DFT results

Crystal; System; Method; Remark; IP (average of both sides) [eV]; Mean of the top- and bottom-surface EAs [eV]; Calculated band gap E_g (counting any surface states) [eV]
a free-standing (100) film of 6 cation layers cut from polar orthorhombic (Pca21) HfO2; polar axis c, at -3% biaxial strain, bare; HSE06 on r2SCAN+rVV10 geometries; "not checked against measurements; the k-mesh can miss a band edge"; 8.71; 3.13; 5.58